Q: What does HSEsol give for a neutral B vacancy in AlBAs2 [P-4m2] (32-atom cell) (remark: doubtful: the k-mesh, or the interpolation on it, may be too coarse)?
A: The total spin magnetic moment of the cell is 0.000 Bohr magnetons and the maximum local spin moment is 0.000 Bohr magnetons.

Q: What does SCAN give for a neutral vacancy on the arsenic sublattice (VAs) (site 2 of 6) in ordered Ga0.5Al0.5As [Cm] (36-atom cell) (remark: doubtful)?
A: The total spin magnetic moment of the cell is 0.185 Bohr magnetons and the maximum local spin moment is 0.015 Bohr magnetons.

Task: estimate the LDA result for a substitutional barium impurity at the lanthanum site (BaLa) (site 4 of 5) in La5YO9 [P3m1] (1 in 15) (remark: doubtful).
Answer: total spin magnetic moment of the cell 0.196 Bohr magnetons and maximum local spin moment 0.017 Bohr magnetons

Task: estimate the HSE06 result for a neutral vacancy on the phosphorus sublattice (VP) (site 1 of 3) in ordered In0.5Al0.5P0.5As0.5 [Pm] (24-atom cell) (remark: doubtful).
Answer: total spin magnetic moment of the cell 0.250 Bohr magnetons and maximum local spin moment 0.020 Bohr magnetons

Q: What does GGA-PBEsol give for a neutral vacancy on the indium sublattice (VIn) in CuAu-I ordered In0.5Ga0.5As (32-atom cell) (remark: doubtful: the moment doesn't fit the electron count, so bands are partly filled on this k-mesh)?
A: The total spin magnetic moment of the cell is 0.855 Bohr magnetons and the maximum local spin moment is 0.054 Bohr magnetons.

Task: estimate the r²SCAN result for Pb substituting for Al (site 2 of 4) in InAl2N3 [P3m1] (25% Pb).
Answer: total spin magnetic moment of the cell 0.975 Bohr magnetons and maximum local spin moment 0.373 Bohr magnetons

Task: estimate the GGA-PBEsol result for a neutral Zn vacancy in ZnCr2O4 [Fd-3m] (28-atom cell) (remark: not the ground state).
Answer: total spin magnetic moment of the cell 22 Bohr magnetons and maximum local spin moment 2.671 Bohr magnetons

Task: estimate the vdW-DF result for a substitutional silicon impurity at the aluminum site (SiAl) (site 3 of 3) in ordered Ga0.5Al1.5O3 [R3] (16.7% Si) (remark: doubtful).
Answer: total spin magnetic moment of the cell 0.000 Bohr magnetons and maximum local spin moment 0.000 Bohr magnetons